DFT results

r2SCAN shifted to the HSE06 gap gives ZnBaP14 in Pnma, No. 62 a refractive index at long wavelengths of 3.04, an electronic permittivity of 9.24, a refractive index at 589 nm of 3.52, a birefringence at long wavelengths of 0.161, a birefringence at 589 nm of 0.216 and an onset of direct absorption at 1 per μm of 1.95 eV.
r²SCAN gives Mg8Au6Al in R-3 a formation energy of -0.5 eV/atom.
r²SCAN gives CoSmSb2 in P4/nmm, No. 129 a volume of 23 Å³/atom.
r²SCAN gives Ca2SrSbO6 in P1, No. 1 an energy above hull of 125 meV/atom, a cohesive energy of 5.01 eV/atom, a density of 4.35 g/cm³ and a formation energy with spin-orbit coupling of -2.455 eV/atom.